Computed values

Task: estimate the rVV10 result for monoclinic C4H10N12O8 (space group C2/c, No. 15) (under 6 GPa pressure).
Answer: calculated band gap 2.71 eV

Q: What does r2SCAN meta-GGA give for trigonal Mg2Zn6S5Se3 (space group P3m1, No. 156)?
A: The calculated smallest direct gap is 2.104 eV.